crystal & symmetry & functional & calculated least direct gap [eV] & density [g/cm³] & energy above competing phases [meV/atom] \\
\hline
rhombohedral Cs₄B₆Bi₅Sb₆ & No. 146 & HSE06 hybrid DFT & 0.87 & 5.16 & 62 \\